With GW (G0W0 from r²SCAN), we obtain for Zr2Br6Cl in C2/m (start: r²SCAN) a calculated band-gap energy of 1.7 eV.